Relaxed structures from a DFT study of the reaction Ga-O-H* + Ti(OMe)4 → Ga-O-Ti(OMe)3* + MeOH (next cycle's ligand exchange; following O-H* + GaMe3 → O-GaMe2* + CH4 and then O-GaMe2* + H2O → O-GaMe(OH)* + CH4 and then O-GaMe(OH)* + H2O → O-Ga(OH)2* + CH4; the grafted Ga is bonded to one O and one OH of the surface) on α-cristobalite SiO2(101) with 4.9 single silanols per nm²

They can include metastable forms, forms that only their symmetry keeps from distorting, and reference structures, such as a clean host or a free molecule. Many lattices were held, and may come from another functional. Learned potentials proposed many of the starting structures, and made any amorphous part.

A slab (4 C, 1 Ga, 29 H, 70 O, 32 Si and 1 Ti atoms), relaxed in r2SCAN+rVV10 with the first 40 atoms held:
137
Lattice="12.8567 0 0 -2.0524 12.6918 0 0 0 27.5" pbc="T T F"
H 7.08 2.814 6
H 3.353 5.987 6
H -0.375 9.16 6
H 8.755 12.333 6
H 1.73 0.184 6.474
H 10.859 3.357 6.474
H 7.132 6.53 6.474
H 3.405 9.703 6.474
O 5.86 1.102 7.332
O 2.133 4.275 7.332
O 11.262 7.448 7.332
O 7.535 10.621 7.332
Si 6.589 2.542 7.355
Si 2.862 5.715 7.355
Si -0.866 8.888 7.355
Si 8.264 12.061 7.355
Si 2.254 0.294 7.843
O 9.266 0.518 7.774
Si 11.383 3.467 7.843
O 5.539 3.691 7.774
Si 7.656 6.64 7.843
O 1.812 6.864 7.774
Si 3.929 9.813 7.843
O 10.942 10.037 7.774
O 0 2.816 7.898
O 9.129 5.989 7.898
O 5.402 9.162 7.898
O 1.675 12.335 7.898
Si 5.232 0.017 8.345
O 2.383 1.84 8.29
Si 1.505 3.19 8.345
O 11.512 5.013 8.29
Si 10.634 6.363 8.345
O 7.785 8.186 8.29
Si 6.907 9.536 8.345
O 4.058 11.358 8.29
O 7.806 2.577 8.414
O 4.078 5.75 8.414
O 0.351 8.923 8.414
O 9.48 12.096 8.414
Si 5.379 4.891 8.848
Si 1.652 8.066 8.848
Si 9.107 1.718 8.86
O 10.408 2.677 8.865
O 6.679 5.851 8.866
O 2.953 9.021 8.867
Si 10.781 11.238 8.859
O -0.775 12.196 8.865
O 5.205 0.651 9.83
O 1.519 3.864 9.804
O 10.662 7.013 9.821
O 6.914 10.19 9.818
O 5.195 4.294 10.338
O 1.471 7.468 10.341
O 8.931 1.161 10.367
O 10.606 10.669 10.364
O 0.076 2.199 11.229
Si 0.833 3.632 11.236
O 9.161 5.393 11.236
Si 4.565 0.477 11.303
Si 9.968 6.798 11.255
O 5.399 8.63 11.279
Si 6.229 10.029 11.267
O 1.708 11.762 11.367
O -0.21 4.828 11.547
O 3.57 1.722 11.618
O 8.968 8.025 11.565
O 5.26 11.272 11.573
Si 9.385 1.398 11.909
Si 5.664 4.573 11.861
Si 1.916 7.705 11.876
Si 11.068 10.892 11.906
O 5.805 6.161 12.125
O 10.866 0.81 12.18
O 9.508 2.976 12.25
O 7.121 3.959 12.167
O 3.391 7.112 12.189
O 2.024 9.267 12.249
O -0.327 10.284 12.195
Si 4.946 7.502 12.342
O -1.684 12.465 12.263
O 5.754 0.529 12.394
Si 12.421 1.165 12.378
O 1.995 3.717 12.351
Si 8.669 4.345 12.379
O 11.119 6.806 12.398
O 7.405 10.006 12.378
Si 1.223 10.673 12.479
Si 3.32 2.866 12.742
Si -0.417 5.926 12.722
Si 8.717 9.133 12.724
O 4.584 3.876 12.841
O 0.86 6.921 12.828
O 9.994 10.118 12.849
Si 5.008 12.328 12.799
O 8.34 0.64 12.873
O -0.148 1.864 13.831
O 8.906 5.039 13.839
O 5.212 8.061 13.865
O 1.524 11.177 13.963
H 0.786 1.834 14.097
O 2.99 2.133 14.138
O -0.737 5.166 14.13
H 6.138 8.243 14.101
O 8.33 8.37 14.117
H -0.431 4.252 14.21
H 9.816 5 14.167
H 8.681 7.48 14.246
O 4.722 11.548 14.162
H 2.49 9.008 14.58
H 4.372 1.113 14.665
H 4.046 8.95 14.665
Ga 3.077 11.405 14.957
H 3.141 2.438 15.11
O 3.239 9.342 15.093
O 4.827 0.6 15.359
H -0.356 12.128 15.449
H 0.595 0.52 16.348
C -0.775 12.358 16.437
O 3.423 2.384 16.573
H -1.346 11.492 16.783
O 2.805 11.469 16.844
H 2.542 4.191 17.013
Ti 3.942 0.605 17.101
C 2.593 3.171 17.408
O 0.241 12.648 17.382
H 1.577 2.759 17.46
H 1.71 9.855 17.566
H 3.479 9.714 17.712
C 2.635 10.404 17.771
H 2.996 3.211 18.426
H 6.726 0.585 18.505
O 4.688 0.916 18.705
H 2.578 10.825 18.778
H 6.253 2.235 18.979
C 6.016 1.173 19.1
H 6.132 0.904 20.154

A slab (4 C, 1 Ga, 29 H, 70 O, 32 Si and 1 Ti atoms), relaxed in r2SCAN+rVV10 with the first 40 atoms held:
137
Lattice="12.8567 0 0 -2.0524 12.6918 0 0 0 27.5" pbc="T T F"
H 7.08 2.814 6
H 3.353 5.987 6
H -0.375 9.16 6
H 8.755 12.333 6
H 1.73 0.184 6.474
H 10.859 3.357 6.474
H 7.132 6.53 6.474
H 3.405 9.703 6.474
O 5.86 1.102 7.332
O 2.133 4.275 7.332
O 11.262 7.448 7.332
O 7.535 10.621 7.332
Si 6.589 2.542 7.355
Si 2.862 5.715 7.355
Si -0.866 8.888 7.355
Si 8.264 12.061 7.355
Si 2.254 0.294 7.843
O 9.266 0.518 7.774
Si 11.383 3.467 7.843
O 5.539 3.691 7.774
Si 7.656 6.64 7.843
O 1.812 6.864 7.774
Si 3.929 9.813 7.843
O 10.942 10.037 7.774
O 0 2.816 7.898
O 9.129 5.989 7.898
O 5.402 9.162 7.898
O 1.675 12.335 7.898
Si 5.232 0.017 8.345
O 2.383 1.84 8.29
Si 1.505 3.19 8.345
O 11.512 5.013 8.29
Si 10.634 6.363 8.345
O 7.785 8.186 8.29
Si 6.907 9.536 8.345
O 4.058 11.358 8.29
O 7.806 2.577 8.414
O 4.078 5.75 8.414
O 0.351 8.923 8.414
O 9.48 12.096 8.414
Si 1.65 8.064 8.849
Si 9.107 1.719 8.857
O 10.408 2.677 8.865
Si 5.376 4.889 8.854
O 6.678 5.847 8.866
O 2.954 9.018 8.867
Si 10.784 11.239 8.854
O -0.775 12.199 8.865
O 5.214 0.677 9.817
O 1.521 3.876 9.797
O 10.668 7.011 9.821
O 6.908 10.166 9.833
O 5.182 4.289 10.344
O 1.444 7.462 10.334
O 8.939 1.156 10.364
O 10.623 10.664 10.357
O 0.112 2.184 11.213
Si 0.861 3.623 11.236
O 9.18 5.366 11.219
Si 4.584 0.447 11.286
Si 9.981 6.774 11.255
O 5.455 8.561 11.319
Si 6.256 9.974 11.296
O 1.758 11.714 11.284
O -0.191 4.802 11.575
O 8.974 7.992 11.579
O 5.268 11.201 11.63
O 3.552 1.638 11.659
Si 9.413 1.385 11.9
Si 5.663 4.513 11.875
Si 1.926 7.684 11.862
Si -1.755 10.886 11.891
O 7.138 3.912 12.126
O 3.39 7.046 12.105
O 10.895 0.796 12.16
O 5.792 6.091 12.196
O 2.071 9.249 12.209
O -0.289 10.283 12.185
O 9.534 2.96 12.255
O 2.041 3.7 12.329
O -1.657 12.457 12.259
O 5.787 0.512 12.359
Si 12.448 1.161 12.365
Si 8.677 4.321 12.36
O 11.129 6.783 12.399
Si 4.929 7.441 12.363
O 7.443 9.973 12.399
Si 1.276 10.651 12.42
Si -0.401 5.916 12.732
Si 8.763 9.107 12.738
Si 3.314 2.796 12.77
O 0.867 6.92 12.827
O 10.037 10.101 12.831
Si 5.03 12.324 12.794
O 8.373 0.616 12.863
O 4.623 3.752 12.857
O -0.134 1.864 13.816
O 8.89 5.029 13.819
O 5.077 7.997 13.893
O 1.626 11.222 13.878
H 0.81 1.933 14.058
O 2.797 2.222 14.185
H 9.792 4.98 14.167
O -0.72 5.184 14.156
H 8.701 7.434 14.225
H 5.96 8.251 14.194
O 8.472 8.37 14.163
O 4.735 11.642 14.212
H -0.393 4.282 14.264
H 3.117 1.556 14.828
H -0.277 9.191 14.807
Ga 3.19 10.943 14.835
H 10.729 12.064 14.911
H 3.752 8.617 15.011
O 3.239 9.26 15.526
H 10.289 10.454 15.526
H 0.387 7.802 15.709
C -0.021 8.81 15.801
C 10.576 11.469 15.817
H 1.893 9.329 16.123
O 2.774 0.782 16.413
H -0.91 8.795 16.43
O 0.962 9.652 16.43
O 2.623 11.781 16.435
H 9.761 11.913 16.398
H 4.886 0.03 16.468
H 0.81 1.478 16.48
O -1.115 11.443 16.596
H 2.088 2.698 16.712
C 1.791 1.669 16.933
Ti 0.625 11.653 16.901
H 1.696 1.55 18.018
O 0.718 11.7 18.683
H 2.728 11.82 19.195
C 1.731 11.951 19.63
H 3.69 0.283 20.009
H 1.614 11.256 20.466

A slab (4 C, 1 Ga, 29 H, 70 O, 32 Si and 1 Ti atoms), relaxed in r2SCAN+rVV10 with the first 40 atoms held:
137
Lattice="12.8567 0 0 -2.0524 12.6918 0 0 0 27.5" pbc="T T F"
H 7.08 2.814 6
H 3.353 5.987 6
H -0.375 9.16 6
H 8.755 12.333 6
H 1.73 0.184 6.474
H 10.859 3.357 6.474
H 7.132 6.53 6.474
H 3.405 9.703 6.474
O 5.86 1.102 7.332
O 2.133 4.275 7.332
O 11.262 7.448 7.332
O 7.535 10.621 7.332
Si 6.589 2.542 7.355
Si 2.862 5.715 7.355
Si -0.866 8.888 7.355
Si 8.264 12.061 7.355
Si 2.254 0.294 7.843
O 9.266 0.518 7.774
Si 11.383 3.467 7.843
O 5.539 3.691 7.774
Si 7.656 6.64 7.843
O 1.812 6.864 7.774
Si 3.929 9.813 7.843
O 10.942 10.037 7.774
O 0 2.816 7.898
O 9.129 5.989 7.898
O 5.402 9.162 7.898
O 1.675 12.335 7.898
Si 5.232 0.017 8.345
O 2.383 1.84 8.29
Si 1.505 3.19 8.345
O 11.512 5.013 8.29
Si 10.634 6.363 8.345
O 7.785 8.186 8.29
Si 6.907 9.536 8.345
O 4.058 11.358 8.29
O 7.806 2.577 8.414
O 4.078 5.75 8.414
O 0.351 8.923 8.414
O 9.48 12.096 8.414
Si 9.11 1.722 8.848
Si 10.778 11.238 8.848
O 10.409 2.679 8.865
Si 5.376 4.892 8.856
O 6.68 5.848 8.866
Si 1.644 8.064 8.85
O 2.956 9.012 8.869
O -0.772 12.19 8.867
O 5.254 0.662 9.827
O 1.574 3.84 9.815
O 10.667 7.007 9.824
O 6.916 10.119 9.857
O 1.386 7.484 10.334
O 10.543 10.668 10.338
O 8.956 1.143 10.351
O 5.186 4.322 10.357
O 0.179 2.099 11.185
O 9.21 5.337 11.217
O 1.883 11.59 11.223
Si 4.628 0.359 11.284
Si 0.926 3.535 11.252
Si 10.018 6.739 11.271
Si 6.338 9.888 11.347
O 5.53 8.49 11.413
O -0.137 4.704 11.586
O 9.017 7.945 11.648
O 3.579 1.517 11.687
O 5.345 11.115 11.711
Si -1.721 10.836 11.835
Si 9.49 1.379 11.862
Si 5.68 4.488 11.892
O 3.396 6.952 11.935
Si 1.929 7.621 11.85
O -0.257 10.173 11.913
O 10.955 0.755 12.107
O 7.165 3.88 12.083
O 9.588 2.945 12.235
O -1.578 12.391 12.25
Si 12.516 1.087 12.345
Si 8.698 4.29 12.348
O 5.769 6.04 12.341
O 2.084 9.165 12.302
Si 1.259 10.568 12.332
O 5.826 0.422 12.379
O 2.074 3.556 12.387
O 11.188 6.701 12.388
Si 4.88 7.393 12.412
O 7.531 9.922 12.441
Si -0.359 5.82 12.734
O 8.447 0.613 12.835
Si 3.375 2.68 12.808
O 4.669 3.656 12.841
O 0.912 6.818 12.828
Si 8.867 9.073 12.805
O 10.133 10.074 12.848
Si 5.121 12.322 12.756
O -0.104 1.797 13.797
O 8.859 4.962 13.824
O 1.327 11.255 13.763
O 4.853 8.016 13.91
H 0.807 1.759 14.134
O -0.685 5.069 14.146
H -0.423 4.139 14.207
H 9.762 5.014 14.166
O 3.005 2.081 14.259
H 8.337 7.545 14.342
O 8.768 8.404 14.277
O 4.813 11.761 14.268
H 2.862 5.425 14.464
H 4.174 7.595 14.525
H -0.616 8.702 14.588
H 5.49 11.223 14.691
H 3.631 1.49 14.751
H 3.908 9.433 14.785
Ga 2.373 11.378 15.228
H 11.598 7.188 15.275
C 2.576 5.865 15.426
O 2.9 7.251 15.424
H 5.573 0.694 15.548
C -0.838 8.167 15.52
O 3.351 9.791 15.5
H 1.501 5.72 15.57
O 4.654 0.43 15.657
H 11.269 8.733 16.08
H 3.12 5.349 16.226
H -0.599 11.138 16.203
O 0.319 7.986 16.308
Ti 2.002 8.569 16.434
O 1.348 10.512 16.573
C 0.095 10.999 17.039
H 0.245 11.956 17.547
H -0.332 10.283 17.744
H 4.433 7.369 17.83
O 2.535 8.162 18.092
C 3.792 7.791 18.613
H 4.292 8.663 19.047
H 3.647 7.04 19.396

A slab (4 C, 1 Ga, 29 H, 70 O, 32 Si and 1 Ti atoms), relaxed in r2SCAN+rVV10 with the first 40 atoms held:
137
Lattice="12.8567 0 0 -2.0524 12.6918 0 0 0 27.5" pbc="T T F"
H 7.08 2.814 6
H 3.353 5.987 6
H -0.375 9.16 6
H 8.755 12.333 6
H 1.73 0.184 6.474
H 10.859 3.357 6.474
H 7.132 6.53 6.474
H 3.405 9.703 6.474
O 5.86 1.102 7.332
O 2.133 4.275 7.332
O 11.262 7.448 7.332
O 7.535 10.621 7.332
Si 6.589 2.542 7.355
Si 2.862 5.715 7.355
Si -0.866 8.888 7.355
Si 8.264 12.061 7.355
Si 2.254 0.294 7.843
O 9.266 0.518 7.774
Si 11.383 3.467 7.843
O 5.539 3.691 7.774
Si 7.656 6.64 7.843
O 1.812 6.864 7.774
Si 3.929 9.813 7.843
O 10.942 10.037 7.774
O 0 2.816 7.898
O 9.129 5.989 7.898
O 5.402 9.162 7.898
O 1.675 12.335 7.898
Si 5.232 0.017 8.345
O 2.383 1.84 8.29
Si 1.505 3.19 8.345
O 11.512 5.013 8.29
Si 10.634 6.363 8.345
O 7.785 8.186 8.29
Si 6.907 9.536 8.345
O 4.058 11.358 8.29
O 7.806 2.577 8.414
O 4.078 5.75 8.414
O 0.351 8.923 8.414
O 9.48 12.096 8.414
Si 9.11 1.722 8.848
Si 1.645 8.064 8.85
Si 10.778 11.238 8.848
O 10.409 2.679 8.865
Si 5.376 4.892 8.856
O 6.68 5.848 8.866
O 2.956 9.012 8.869
O -0.772 12.19 8.868
O 5.254 0.661 9.827
O 1.575 3.84 9.815
O 10.666 7.007 9.824
O 6.916 10.118 9.857
O 1.386 7.482 10.332
O 10.546 10.667 10.339
O 8.957 1.143 10.35
O 5.185 4.321 10.356
O 0.18 2.098 11.184
O 9.21 5.337 11.219
O 1.884 11.588 11.224
Si 4.628 0.357 11.284
Si 0.926 3.534 11.252
Si 10.018 6.739 11.272
Si 6.339 9.888 11.347
O 5.532 8.489 11.414
O -0.137 4.702 11.587
O 3.58 1.516 11.687
O 9.017 7.945 11.65
O 5.345 11.114 11.71
Si 1.931 7.618 11.848
Si -1.718 10.835 11.835
Si 9.491 1.379 11.862
Si 5.681 4.486 11.891
O 3.398 6.949 11.932
O -0.254 10.171 11.916
O 10.957 0.754 12.107
O 7.166 3.876 12.079
O 9.59 2.944 12.235
O -1.576 12.39 12.25
Si 12.517 1.086 12.344
Si 8.698 4.288 12.348
O 5.772 6.037 12.339
O 2.088 9.162 12.3
Si 1.263 10.565 12.334
O 5.827 0.42 12.379
O 2.074 3.555 12.387
O 11.189 6.701 12.388
Si 4.882 7.389 12.411
O 7.532 9.924 12.44
Si -0.358 5.82 12.735
O 8.449 0.612 12.834
Si 3.376 2.679 12.808
O 4.671 3.654 12.841
O 0.914 6.817 12.827
Si 8.868 9.075 12.806
O 10.137 10.072 12.848
Si 5.123 12.322 12.754
O -0.102 1.796 13.796
O 8.853 4.958 13.825
O 1.336 11.248 13.766
O 4.855 8.01 13.91
H 0.809 1.76 14.133
O -0.681 5.07 14.149
H -0.425 4.139 14.207
H 9.755 5.026 14.164
O 3.007 2.079 14.259
O 8.772 8.412 14.281
O 4.817 11.759 14.267
H 8.304 7.574 14.357
H 2.885 5.414 14.47
H 4.176 7.588 14.527
H -0.667 8.595 14.541
H 3.632 1.487 14.749
H 5.499 11.226 14.69
H 3.919 9.422 14.789
Ga 2.39 11.37 15.227
C 2.591 5.857 15.428
O 2.908 7.244 15.422
H 11.545 7.152 15.362
H 5.581 0.694 15.543
C -0.867 8.137 15.517
O 3.361 9.782 15.503
H 1.517 5.706 15.567
O 4.663 0.425 15.652
H 11.271 8.761 16.057
H 3.134 5.348 16.233
H -0.588 11.13 16.235
O 0.314 7.993 16.274
Ti 1.997 8.563 16.423
O 1.367 10.512 16.578
C 0.122 11.003 17.06
H 0.278 11.968 17.551
H -0.291 10.297 17.783
H 4.446 7.457 17.873
O 2.503 8.15 18.089
C 3.777 7.881 18.631
H 4.225 8.801 19.021
H 3.672 7.164 19.451

A slab (4 C, 1 Ga, 29 H, 70 O, 32 Si and 1 Ti atoms), relaxed in r2SCAN+rVV10 with the first 40 atoms held:
137
Lattice="12.8567 0 0 -2.0524 12.6918 0 0 0 27.5" pbc="T T F"
H 7.08 2.814 6
H 3.353 5.987 6
H -0.375 9.16 6
H 8.755 12.333 6
H 1.73 0.184 6.474
H 10.859 3.357 6.474
H 7.132 6.53 6.474
H 3.405 9.703 6.474
O 5.86 1.102 7.332
O 2.133 4.275 7.332
O 11.262 7.448 7.332
O 7.535 10.621 7.332
Si 6.589 2.542 7.355
Si 2.862 5.715 7.355
Si -0.866 8.888 7.355
Si 8.264 12.061 7.355
Si 2.254 0.294 7.843
O 9.266 0.518 7.774
Si 11.383 3.467 7.843
O 5.539 3.691 7.774
Si 7.656 6.64 7.843
O 1.812 6.864 7.774
Si 3.929 9.813 7.843
O 10.942 10.037 7.774
O 0 2.816 7.898
O 9.129 5.989 7.898
O 5.402 9.162 7.898
O 1.675 12.335 7.898
Si 5.232 0.017 8.345
O 2.383 1.84 8.29
Si 1.505 3.19 8.345
O 11.512 5.013 8.29
Si 10.634 6.363 8.345
O 7.785 8.186 8.29
Si 6.907 9.536 8.345
O 4.058 11.358 8.29
O 7.806 2.577 8.414
O 4.078 5.75 8.414
O 0.351 8.923 8.414
O 9.48 12.096 8.414
Si 9.11 1.722 8.849
Si 10.774 11.237 8.849
O 10.409 2.679 8.865
Si 5.378 4.893 8.856
O 6.681 5.849 8.866
Si 1.647 8.065 8.853
O 2.956 9.015 8.868
O -0.774 12.187 8.868
O 5.246 0.651 9.832
O 1.555 3.824 9.826
O 10.676 7.013 9.819
O 6.924 10.154 9.84
O 1.428 7.482 10.344
O 10.506 10.657 10.331
O 8.952 1.148 10.353
O 5.195 4.332 10.361
O 0.16 2.101 11.229
O 9.219 5.317 11.188
O 1.795 11.629 11.225
Si 4.593 0.372 11.284
Si 0.912 3.537 11.272
Si 10.007 6.731 11.251
O 5.489 8.497 11.287
Si 6.292 9.905 11.3
O -0.14 4.721 11.601
O 8.977 7.92 11.605
O 3.581 1.569 11.669
O 5.294 11.119 11.671
Si 11.075 10.806 11.838
Si 9.462 1.37 11.875
Si 5.678 4.511 11.898
Si 1.914 7.666 11.876
O -0.316 10.146 11.906
O 10.927 0.752 12.135
O 7.164 3.917 12.119
O 3.392 7.038 12.065
O 9.562 2.934 12.261
Si 8.709 4.301 12.349
O 5.779 6.076 12.316
O 2.048 9.217 12.296
Si 1.184 10.596 12.334
O -1.634 12.359 12.26
O 5.782 0.404 12.391
Si 12.491 1.071 12.374
O 2.06 3.572 12.407
O 11.162 6.72 12.383
Si 4.917 7.438 12.376
O 7.462 9.91 12.42
Si -0.377 5.849 12.739
O 8.406 0.595 12.824
Si 3.373 2.705 12.816
O 4.657 3.7 12.847
O 0.887 6.854 12.834
Si 8.782 9.035 12.765
O 10.062 10.022 12.835
Si 5.079 12.301 12.753
O -0.116 1.752 13.835
O 8.936 5.02 13.799
O 1.218 11.278 13.763
O 5.015 8.121 13.863
H 9.839 4.957 14.146
H 0.798 1.716 14.163
O -0.74 5.116 14.152
O 8.484 8.306 14.19
O 4.793 11.704 14.249
O 3.027 2.077 14.258
H -0.383 4.228 14.288
H 8.737 7.377 14.261
H 5.865 8.035 14.314
H 3.098 5.79 14.534
H 3.647 1.464 14.735
H -0.627 8.931 14.69
H 5.477 11.171 14.664
H 3.733 9.266 14.872
H 11.49 7.386 15.177
Ga 2.221 11.31 15.265
H 1.573 5.596 15.436
H 5.555 0.555 15.529
C 2.642 5.822 15.531
C -0.893 8.301 15.55
O 3.174 9.708 15.533
O 4.619 0.36 15.638
O 2.821 7.085 16.113
H 3.119 5.055 16.152
H 11.231 8.841 16.161
O 0.233 7.96 16.315
H -0.722 11.311 16.452
O 1.19 10.516 16.612
Ti 1.907 8.546 16.65
C 0.03 11.068 17.211
H 0.289 11.978 17.762
H -0.392 10.341 17.91
O 2.223 8.53 18.423
H 3.453 6.912 18.807
C 2.699 7.538 19.299
H 1.876 6.898 19.638
H 3.151 8.017 20.173

A slab (4 C, 1 Ga, 29 H, 70 O, 32 Si and 1 Ti atoms), relaxed in r2SCAN+rVV10 with the first 40 atoms held:
137
Lattice="12.8567 0 0 -2.0524 12.6918 0 0 0 27.5" pbc="T T F"
H 7.08 2.814 6
H 3.353 5.987 6
H -0.375 9.16 6
H 8.755 12.333 6
H 1.73 0.184 6.474
H 10.859 3.357 6.474
H 7.132 6.53 6.474
H 3.405 9.703 6.474
O 5.86 1.102 7.332
O 2.133 4.275 7.332
O 11.262 7.448 7.332
O 7.535 10.621 7.332
Si 6.589 2.542 7.355
Si 2.862 5.715 7.355
Si -0.866 8.888 7.355
Si 8.264 12.061 7.355
Si 2.254 0.294 7.843
O 9.266 0.518 7.774
Si 11.383 3.467 7.843
O 5.539 3.691 7.774
Si 7.656 6.64 7.843
O 1.812 6.864 7.774
Si 3.929 9.813 7.843
O 10.942 10.037 7.774
O 0 2.816 7.898
O 9.129 5.989 7.898
O 5.402 9.162 7.898
O 1.675 12.335 7.898
Si 5.232 0.017 8.345
O 2.383 1.84 8.29
Si 1.505 3.19 8.345
O 11.512 5.013 8.29
Si 10.634 6.363 8.345
O 7.785 8.186 8.29
Si 6.907 9.536 8.345
O 4.058 11.358 8.29
O 7.806 2.577 8.414
O 4.078 5.75 8.414
O 0.351 8.923 8.414
O 9.48 12.096 8.414
Si 9.11 1.722 8.848
Si 1.645 8.064 8.849
Si 10.78 11.239 8.848
O 10.409 2.679 8.866
Si 5.376 4.892 8.856
O 6.68 5.848 8.866
O 2.956 9.012 8.87
O -0.772 12.192 8.868
O 5.253 0.668 9.823
O 1.571 3.839 9.816
O 10.662 7.006 9.825
O 6.914 10.122 9.857
O 8.957 1.139 10.35
O 1.387 7.477 10.33
O 10.559 10.666 10.341
O 5.185 4.32 10.356
O 0.167 2.107 11.19
O 9.202 5.343 11.228
O 1.873 11.597 11.209
Si 4.618 0.365 11.276
Si 0.919 3.54 11.252
Si 10.012 6.744 11.274
Si 6.332 9.889 11.344
O 5.529 8.489 11.408
O -0.142 4.711 11.585
O 9.014 7.954 11.649
O 3.571 1.525 11.68
O 5.336 11.114 11.708
Si 1.933 7.619 11.845
Si -1.714 10.842 11.84
Si 9.487 1.378 11.862
Si 5.678 4.488 11.891
O 3.398 6.947 11.933
O -0.251 10.182 11.949
O 10.951 0.753 12.117
O 7.161 3.874 12.084
O 9.585 2.944 12.23
Si 12.511 1.091 12.35
O 5.774 6.04 12.334
O 2.096 9.167 12.279
Si 1.278 10.571 12.332
O -1.577 12.399 12.25
O 5.818 0.427 12.37
O 2.066 3.56 12.389
Si 8.693 4.288 12.352
O 11.183 6.708 12.389
Si 4.882 7.391 12.411
O 7.524 9.928 12.44
Si -0.361 5.829 12.733
Si 5.111 12.327 12.745
O 8.44 0.612 12.833
Si 3.369 2.684 12.805
O 4.663 3.66 12.839
O 0.909 6.827 12.825
Si 8.863 9.084 12.804
O 10.132 10.082 12.847
O -0.105 1.797 13.804
O 8.849 4.946 13.833
O 1.398 11.255 13.759
O 4.858 8.011 13.908
H 0.809 1.764 14.133
O -0.683 5.08 14.148
H -0.421 4.151 14.207
H 9.754 5.027 14.164
O 3.001 2.08 14.255
O 8.773 8.426 14.282
O 4.792 11.767 14.26
H 8.253 7.621 14.376
H 2.904 5.415 14.516
H 4.145 7.61 14.51
H -0.825 8.613 14.471
H 3.634 1.494 14.746
H 5.466 11.231 14.691
H 3.975 9.427 14.848
Ga 2.472 11.398 15.206
C 2.577 5.909 15.438
H 11.504 7.159 15.355
O 2.871 7.297 15.356
C -0.942 8.166 15.464
O 4.677 0.458 15.645
H 5.585 0.767 15.566
H 1.501 5.746 15.552
O 3.417 9.809 15.55
H 11.211 8.771 16.043
H -0.544 11.093 15.976
O 0.298 8.089 16.131
H 3.103 5.456 16.287
Ti 1.973 8.61 16.389
O 1.386 10.565 16.542
C 0.094 11.062 16.866
H 0.187 12.073 17.275
H -0.37 10.416 17.616
O 2.333 8.164 18.079
H 0.617 7.297 18.842
C 1.614 7.623 19.16
H 2.157 6.765 19.568
H 1.508 8.379 19.946

A slab (1 Ga, 17 H, 66 O and 32 Si atoms), relaxed in r2SCAN+rVV10 with the first 40 atoms held:
116
Lattice="12.8567 0 0 -2.0524 12.6918 0 0 0 27.5" pbc="T T F"
H 7.08 2.814 6
H 3.353 5.987 6
H -0.375 9.16 6
H 8.755 12.333 6
H 1.73 0.184 6.474
H 10.859 3.357 6.474
H 7.132 6.53 6.474
H 3.405 9.703 6.474
O 5.86 1.102 7.332
O 2.133 4.275 7.332
O 11.262 7.448 7.332
O 7.535 10.621 7.332
Si 6.589 2.542 7.355
Si 2.862 5.715 7.355
Si -0.866 8.888 7.355
Si 8.264 12.061 7.355
Si 2.254 0.294 7.843
O 9.266 0.518 7.774
Si 11.383 3.467 7.843
O 5.539 3.691 7.774
Si 7.656 6.64 7.843
O 1.812 6.864 7.774
Si 3.929 9.813 7.843
O 10.942 10.037 7.774
O 0 2.816 7.898
O 9.129 5.989 7.898
O 5.402 9.162 7.898
O 1.675 12.335 7.898
Si 5.232 0.017 8.345
O 2.383 1.84 8.29
Si 1.505 3.19 8.345
O 11.512 5.013 8.29
Si 10.634 6.363 8.345
O 7.785 8.186 8.29
Si 6.907 9.536 8.345
O 4.058 11.358 8.29
O 7.806 2.577 8.414
O 4.078 5.75 8.414
O 0.351 8.923 8.414
O 9.48 12.096 8.414
Si 9.108 1.72 8.854
O 10.408 2.677 8.868
Si 5.378 4.893 8.855
O 6.681 5.849 8.866
Si 1.65 8.064 8.852
O 2.954 9.021 8.867
Si 10.78 11.237 8.855
O -0.775 12.194 8.866
O 5.22 0.663 9.826
O 1.523 3.839 9.818
O 10.658 7.008 9.822
O 6.934 10.182 9.824
O 1.452 7.473 10.341
O 10.577 10.656 10.347
O 8.934 1.148 10.362
O 5.195 4.326 10.357
O 0.083 2.17 11.243
O 9.199 5.344 11.233
O 5.462 8.519 11.225
Si 4.539 0.438 11.272
Si 0.854 3.597 11.261
Si 9.983 6.763 11.261
Si 6.265 9.922 11.262
O 1.72 11.707 11.268
O 3.554 1.656 11.643
O -0.179 4.799 11.583
O 8.96 7.968 11.592
O 5.244 11.135 11.601
Si 9.418 1.368 11.895
Si 5.662 4.543 11.895
Si 1.928 7.697 11.874
Si 11.071 10.857 11.88
O 3.401 7.082 12.119
O -0.322 10.226 12.103
O 10.883 0.767 12.174
O 7.135 3.934 12.15
O 2.059 9.263 12.228
O -1.663 12.425 12.247
O 9.506 2.931 12.278
O 5.788 6.112 12.27
O 5.743 0.457 12.369
Si 12.445 1.125 12.391
O 2.01 3.649 12.383
Si 8.68 4.315 12.382
O 11.138 6.786 12.394
Si 4.94 7.481 12.367
O 7.413 9.949 12.4
Si 1.217 10.639 12.399
Si -0.394 5.919 12.737
Si 8.742 9.085 12.749
Si 5.016 12.305 12.68
O 8.353 0.566 12.834
Si 3.322 2.789 12.796
O 4.612 3.771 12.847
O 0.878 6.915 12.829
O 10.009 10.084 12.832
O -0.146 1.798 13.849
O 8.92 5.009 13.839
O 5.146 8.196 13.821
O 1.452 11.258 13.849
O 4.62 11.574 14.133
H 0.773 1.772 14.163
O 2.94 2.153 14.222
H 9.831 4.967 14.167
O -0.743 5.195 14.156
H 6.031 8.114 14.204
O 8.399 8.359 14.166
H -0.334 4.338 14.329
H 8.754 7.474 14.308
H 5.027 10.723 14.364
H 3.594 1.609 14.738
Ga 2.751 11.58 15.048
O 4.657 0.628 15.505
H 2.83 9.494 16.093
O 3.259 10.344 16.233
H 5.112 0.886 16.31
